Calculated properties

Compound, Symmetry, Theory, Lattice constant a [Å], Lattice constant c [Å], observed
4Hb-TaS2, P63/mmc, rVV10, 3.385, 23.89, "a = 3.332, c = 23.62 Å (4Hb)"